Calculated properties

## hexagonal Ta2MoN3(10-10) surface (space group #189), t_film = 13.4 Å
HSEsol results
remark: doubtful: it includes the strain energy of another functional's geometry
surface energy per unit area: 3.17 J m-2

## tetragonal CdSnAs2 (space group #115), neutral Sn vacancy, periodic cell with 32 atoms
LDA results
calculated HOMO-LUMO energy gap ΔEHL: 0.000 eV

## rhombohedral Ga2SnI6 (space group #146), In atom occupying a Sn lattice site, 1 of 4 replaced
HSE06+D3(BJ) results
calculated largest Eg near the Fermi energy: 1.394 eV
calculated HOMO-LUMO energy gap ΔEHL: 0.727 eV
net spin magnetisation per cell: 1 μB
largest local magnetic moment (spin contribution): 0.336 μB

## ZrPdIn2 (space group Cmcm)
HISS results
mean density of states in a window of roughly ±0.2 eV centred on EF: 0.444 states/eV per atom

## trigonal ordered Cd0.625Hg0.375S (space group #156), I atom occupying a S lattice site (site 3 of 8), 1 of 24 replaced
PET-OMAD-S (machine-learned potential) results
substitutional energy: 0.13 eV

## orthorhombic RbKAuBi (space group #40), Sn atom occupying a Bi lattice site, 1 of 8 replaced
PBEsol results
remark: doubtful
net spin magnetisation per cell: 0.499 μB
largest local magnetic moment (spin contribution): 0.095 μB

## orthorhombic Y2ScInN4 (space group #25), neutral In self-interstitial, 32-atom cell, chemical potentials of the pure elements
vdW-DF3-opt2 results
remark: doubtful: it includes the strain energy of another functional's geometry
formation energy E_f: 8.51 eV

## rhombohedral Na2CdSnBr6 (space group #146), neutral Br-on-Na antisite defect (site 1 of 2), 30-atom cell, chemical potentials of the pure elements
HSE06 results
formation energy E_f: 3.83 eV

## monoclinic Ba5SnS6 (space group #12)
HSE06 results
average bond length from Ba to its 6 closest atoms: 3.178 Å

## orthorhombic InGaNAs (space group #26)
PBEsol results
lowest q = 0 optical phonon frequency ν_opt (minus sign if imaginary): 62.12 cm^-1

## tetragonal TiRh2Pd (space group #123)
PET-OMat-S (machine-learned potential) results
atomic volume: 14.5 Å³ per atom

## HfSnS4 (space group C2/m), neutral S interstitial, 36-atom cell
HSE06+D3(BJ) results
calculated largest Eg near the Fermi energy: 1.435 eV
calculated HOMO-LUMO energy gap ΔEHL: 1.435 eV

## trigonal AgZnGa(11-20) surface (space group #156), t_film = 7.3 Å
HSE06 results
remark: doubtful: it includes the strain energy of another functional's geometry
surface energy per unit area: 0.75 J m-2

## monoclinic RbAg2PS2Se2 (space group #5), Pb atom occupying an Ag lattice site, 1 of 8 replaced
r²SCAN results
lattice parameter along the a axis: 10.75 Å
cell length b: 6.800 Å
length of lattice vector c: 7.351 Å
average nearest-neighbor distance at the 5-coordinate dopant site: 3.030 Å
volumetric strain based on volume per atom: 3.272 %

## tetragonal ordered Fe3Sn0.5Si0.5 (space group #123), Sb atom occupying a Sn lattice site, 1 of 4 replaced
MACE-MPA-0 (machine-learned potential) results
substitutional energy: 0.06 eV

## rock-salt UAs, Zn atom occupying an As lattice site, 1 of 16 replaced
LDA results
remark: doubtful
net spin magnetisation per cell: 33.61 μB